Calculated properties

Crystal; Symmetry; Case; Theory; Remark; Result
Zr2ScIr6Co3; C2/m; -; PET-OMat-S (machine-learned potential); -; bulk modulus K 224 GPa
BaMgIn3; -; (100) slab, ≈7 Å thick, In → Al substitution at the outermost In sites; LDA; -; electron work function 2.91 eV
SrH4N2; No. 141; (001) facet, thickness t = 8.2 Å; PBEsol+D3(BJ); doubtful: it includes the strain energy of another functional's geometry; E_surf 0.56 J/m2
YHSe2; No. 11; 2D sheet, N = 2 layers; r2SCAN+D3(BJ); -; E_vac − E_CBM 4.13 eV
TiVMo2N4; P-6m2; C substituting for N (next to 3 Mo and 3 V), 1 in 16; PET-MAD-S 1.6 (machine-learned potential); -; substitutional energy 1.38 eV
LiAuC2; No. 187; (11-20) facet, thickness t = 5.6 Å; HSE06; -; E_vac − E_CBM 3.94 eV
Cu2ZnAl2; No. 59; (100) facet, thickness t = 8.1 Å; TM; -; DOS within ~0.2 eV of E_F 0.355 states/eV per atom
face-centered cubic Ir; -; neutral iridium interstitial, 27-atom simulation cell, with respect to the elemental phases; TPSS; doubtful: it includes the strain energy of another functional's geometry; defect formation enthalpy ΔH_f 11.90 eV